Compound & Symmetry & Functional & ħω_p [eV] & Square root of the mean-square Fermi velocity [×10⁵ m/s] & Product of electrical resistivity ρ and carrier mean free path λ [×10⁻¹⁶ Ω m²] & ωp,min [eV] & Maximum plasma frequency [eV] & ρλ product along the best axis [×10⁻¹⁶ Ω m²] \\
\hline
LaOsSi3 & I4mm & r2SCAN & 4.14 & 5.60 & 17.6 & 3.66 & 4.98 & 12.3 \\